A freestanding sheet of molybdenum disulfide was studied in WC+SOC (remark: doubtful), where its hole effective mass (harmonic mean over directions) equals 0.510 m_e.